{"compound": "SiO2 molecular sieve with the ATO structure at 8 bar and 315 K", "method": "PBE-D3(BJ)", "energy above the quartz form [kJ/mol per T]": 8.5}
{"compound": "AlPO4 with the CAN topology at 360 K and 3 bar", "method": "PBE-D3(BJ)", "energy above the quartz form [kJ/mol per T]": 10.4}